DFT results

TiCuAuGa in F-43m; r2SCAN meta-GGA; Ti 3d PDOS at E_F (states/eV/Ti atom): 1.09; Cu 3d PDOS at E_F (states/eV/Cu atom): 0.089; Au 5d PDOS at E_F (states/eV/Au atom): 0.14; Ga 4s PDOS at E_F (states/eV/Ga atom): 0.030; Ga 4p PDOS at E_F (states/eV/Ga atom): 0.34